Relaxed structures from a DFT study of the aqueous equilibrium [Bi(C2H5NO2)(OH)(H2O)3]²⁺ + H2O ⇌ [Bi(C2H4NO2)(OH)(H2O)4]⁺ + H⁺; ligand, in any protonation state: glycinate

They can include metastable forms and fragments. Learned potentials proposed many of the starting structures.

A dissolved species (1 Bi, 2 C, 11 H, 1 N and 6 O atoms, charge +1, singlet), relaxed in B3LYP-D4 in a continuum of water:
21
pbc="F F F"
Bi 0.248 -0.306 -0.598
N -1.889 0.487 0.248
C -2.183 -0.045 1.586
C -1.495 -1.384 1.856
O -0.511 -1.712 1.089
O -1.882 -2.075 2.807
H -1.887 1.51 0.245
H -2.6 0.19 -0.427
H -3.264 -0.163 1.746
H -1.806 0.661 2.342
O -0.34 1.856 -1.931
O 2.454 0.677 -1.86
O 2.295 -1.727 0.125
O 0.962 1.026 0.893
H 0.48 2.148 -2.364
H -0.959 1.68 -2.66
H 2.553 0.265 -2.733
H 3.257 0.421 -1.377
H 2.022 -2.354 0.815
H 2.621 -2.281 -0.604
H 1.924 1.125 0.803

A dissolved species (1 Bi, 2 C, 13 H, 1 N and 7 O atoms, charge +1, singlet), relaxed in B3LYP-D4 in a continuum of water:
24
pbc="F F F"
Bi -0.388 0.104 -0.501
N 1.275 0.436 1.233
C 1.321 -0.685 2.182
C 0.838 -2.002 1.573
O 0.142 -1.936 0.491
O 1.103 -3.062 2.155
H 1.088 1.319 1.714
H 2.169 0.541 0.746
H 2.334 -0.831 2.585
H 0.652 -0.467 3.028
O -2.358 -1.548 -1.062
O -1.631 0.624 1.177
O 0.296 2.606 -0.77
O -2.401 1.471 -1.796
O 2.193 -0.299 -1.569
H -2.424 -1.711 -2.017
H -2.143 -2.413 -0.675
H -2.555 0.684 0.887
H 1.242 2.782 -0.64
H -0.156 3.172 -0.122
H -2.103 1.789 -2.663
H -3.116 0.847 -1.996
H 2.184 -0.197 -2.533
H 2.439 -1.227 -1.425

A dissolved species (1 Bi, 2 C, 9 H, 1 N and 5 O atoms, charge +1, singlet), relaxed in B3LYP-D4 in a continuum of water:
18
pbc="F F F"
Bi 0.518 -1.059 0.019
N 0.732 1.247 0.621
C 0.085 2.132 -0.36
C -0.038 1.498 -1.746
O 0.109 0.215 -1.83
O -0.303 2.216 -2.714
H 0.343 1.382 1.559
H 1.736 1.444 0.688
H 0.624 3.085 -0.453
H -0.939 2.354 -0.023
O -1.455 -0.744 0.737
O 1.106 -1.061 2.544
O -0.742 -2.763 -1.462
H -1.983 -1.55 0.616
H 1.514 -1.899 2.821
H 0.3 -0.983 3.083
H -0.158 -3.173 -2.122
H -1.45 -2.343 -1.979

A dissolved species (1 Bi, 2 C, 7 H, 1 N and 4 O atoms, charge +1, singlet), relaxed in B3LYP-D4 in a continuum of water:
15
pbc="F F F"
Bi 1.564 0.074 0.09
N -0.157 1.623 0.75
C -1.446 1.233 0.157
C -1.286 0.406 -1.117
O -0.125 -0.144 -1.337
O -2.244 0.252 -1.871
H 0.128 2.555 0.429
H -0.213 1.663 1.772
H -1.995 0.604 0.873
H -2.067 2.111 -0.069
O 2.033 -2.071 -1.113
O 0.629 -1.1 1.583
H 1.301 -2.707 -1.037
H 2.813 -2.532 -0.757
H 1.065 -1.966 1.649

A dissolved species with 12 outer waters (1 Bi, 2 C, 35 H, 1 N and 18 O atoms, charge +1, singlet), relaxed in B3LYP-D4 in a continuum of water:
57
pbc="F F F"
Bi -0.487 -0.688 -0.779
N -2.327 0.413 0.43
C -2.405 -0.011 1.829
C -1.8 -1.391 2.058
O -1.172 -1.943 1.09
O -1.915 -1.913 3.186
H -2.215 1.426 0.369
H -3.183 0.186 -0.094
H -3.441 -0.02 2.202
H -1.837 0.692 2.456
O -0.685 1.523 -2.037
O 1.642 -0.378 -2.466
O 0.86 -2.814 -0.702
O 0.761 0.381 0.598
H -0.033 2.22 -1.748
H -1.574 1.964 -1.996
H 1.261 -0.2 -3.355
H 2.232 -1.156 -2.523
H 0.906 -3.416 0.084
H 1.774 -2.771 -1.075
H 1.155 -0.22 1.278
O 1.105 -4.578 1.349
H 0.481 -5.312 1.249
H 0.853 -4.138 2.197
O -2.479 3.825 0.603
H -1.615 3.47 0.928
H -3.112 3.657 1.317
O 3.351 -2.42 -1.724
H 3.753 -1.972 -0.933
H 3.955 -3.129 -1.987
O -3.087 2.767 -1.814
H -3.267 3.474 -2.452
H -2.937 3.213 -0.939
O -4.466 0.369 -1.681
H -5.4 0.504 -1.463
H -4.094 1.275 -1.779
O 0.133 0.642 -4.527
H -0.289 1.019 -3.719
H -0.539 0.063 -4.917
O 1.058 3.411 -1.161
H 1.856 2.842 -1.092
H 0.702 3.407 -0.245
O 2.105 -1.178 2.44
H 1.569 -1.883 2.879
H 2.416 -0.611 3.163
O -0.047 2.82 1.335
H 0.359 3.067 2.178
H 0.223 1.875 1.16
O 0.499 -3.113 3.567
H -0.43 -2.768 3.515
H 0.632 -3.414 4.478
O 4.126 -0.993 0.44
H 3.851 -0.125 0.068
H 3.456 -1.173 1.134
O 2.92 1.325 -0.706
H 2.684 0.852 -1.533
H 2.16 1.048 -0.129

A dissolved species with 12 outer waters (1 Bi, 2 C, 33 H, 1 N and 17 O atoms, charge +1, singlet), relaxed in B3LYP-D4 in a continuum of water:
54
pbc="F F F"
Bi 1.171 -0.911 0.421
N 1.312 1.466 0.756
C 1.448 2.197 -0.507
C 0.867 1.42 -1.681
O 0.693 0.162 -1.542
O 0.608 2.013 -2.749
H 0.428 1.724 1.22
H 2.092 1.649 1.403
H 2.514 2.352 -0.733
H 0.967 3.184 -0.459
O -0.945 -0.79 0.725
O 1.347 -0.707 2.924
O 0.386 -2.769 -1.259
H -1.238 -1.245 1.549
H 1.149 -1.647 3.199
H 0.61 -0.156 3.293
H 0.91 -2.627 -2.094
H -0.538 -2.514 -1.486
O -1.829 -1.75 3.203
H -1.619 -0.873 3.598
H -2.773 -1.899 3.357
O -0.585 4.499 -2.388
H -0.047 3.695 -2.566
H 0.01 5.099 -1.914
O 0.797 0.035 -4.763
H 0.679 0.748 -4.094
H -0.096 -0.133 -5.101
O -1.57 1.761 1.387
H -1.458 0.836 1.056
H -1.887 2.283 0.608
O 3.507 1.074 2.789
H 2.858 0.376 3.023
H 3.6 1.609 3.591
O -2.094 -1.531 -1.543
H -2.936 -1.993 -1.414
H -1.795 -1.243 -0.635
O 0.522 -3.228 3.338
H -0.401 -2.896 3.353
H 0.617 -3.668 2.46
O -2.462 3.008 -0.898
H -2.49 2.247 -1.524
H -1.822 3.623 -1.32
O -0.795 0.742 3.816
H -1.115 1.322 3.089
H -0.79 1.282 4.62
O -2.287 0.953 -2.801
H -2.222 0.062 -2.385
H -1.371 1.187 -3.031
O 1.81 -2.205 -3.483
H 1.875 -2.896 -4.159
H 1.429 -1.419 -3.951
O 0.739 -4.527 0.877
H 0.633 -3.994 0.058
H 1.587 -4.985 0.77

A dissolved species with 12 outer waters (1 Bi, 2 C, 37 H, 1 N and 19 O atoms, charge +1, singlet), relaxed in B3LYP-D4 in a continuum of water:
60
pbc="F F F"
Bi -0.11 0.184 -0.259
N -1.951 1.343 0.85
C -2.267 0.781 2.169
C -1.864 -0.684 2.296
O -1.021 -1.137 1.436
O -2.325 -1.369 3.222
H -1.701 2.334 0.933
H -2.754 1.284 0.218
H -3.336 0.876 2.406
H -1.704 1.329 2.939
O -0.937 1.882 -2.05
O 2.036 1.114 -1.687
O 1.707 -1.611 0.231
O 0.984 1.372 1.243
H -0.687 2.821 -1.812
H -1.923 1.83 -2.081
H 1.759 0.792 -2.572
H 2.824 0.58 -1.415
H 1.69 -1.914 1.177
H 1.433 -2.39 -0.318
H 1.914 1.434 0.972
O -2.28 -1.088 -1.404
H -2.614 -1.798 -0.835
H -1.768 -1.537 -2.135
O -0.216 3.761 1.372
H 0.333 2.93 1.404
H 0.107 4.33 2.086
O -3.588 1.241 -1.897
H -3.285 0.306 -1.811
H -4.18 1.26 -2.663
O -0.133 4.327 -1.32
H -0.155 4.234 -0.338
H 0.823 4.244 -1.552
O 0.654 -3.601 -1.272
H -0.053 -3.806 -0.602
H 1.118 -4.434 -1.442
O 3.998 -0.422 -0.599
H 3.258 -0.981 -0.255
H 4.515 -1.003 -1.177
O 1.629 -2.299 2.861
H 1.447 -1.397 3.241
H 2.478 -2.577 3.238
O -0.653 -2.129 -3.257
H -0.08 -2.644 -2.647
H -0.157 -1.311 -3.49
O -0.732 -3.735 3.472
H -1.35 -2.973 3.422
H 0.142 -3.32 3.303
O 0.487 0.364 -3.841
H -0.115 0.995 -3.378
H 0.54 0.666 -4.76
O -1.278 -3.748 0.608
H -1.235 -2.789 0.83
H -1.075 -4.151 1.475
O 0.982 0.194 3.662
H 1.631 0.66 4.209
H 0.986 0.668 2.785
O 2.494 3.797 -1.993
H 2.41 2.821 -1.856
H 3.147 4.09 -1.34
